{"formula": "rhombohedral zinc tin trioxide (ZnSnO3)", "sg": "R3c", "case": "-0.75% axial strain in the [0001] direction", "xc": "PET-OMAD-S (machine-learned potential)", "cell volume per atom [Å³ per atom]": 11}